| Crystal | Case | Method | Remark | log10 k_fwd (k_fwd in s⁻¹, adsorbed reactant) at 250 °C |
|---|---|---|---|---|
| a-HfO2 slab with 6.7 surface OH per nm² | reaction SiMe2(tBu)(NMe2) → SiMe2(tBu)* + NMe2* (with further changes of bonds; SiMe2(tBu)(NMe2) = (tert-butyl)(dimethylamino)dimethylsilane), lateral cell area 1.19 nm², under 10 Pa of gas | transition-state theory on HSE06-D3(BJ)//r2SCAN+rVV10 | r2SCAN+rVV10 missed its lab check on sticking probabilities; a lower path may exist; one patch of a glass that a learned potential made; with estimated vibrations | -10.3 |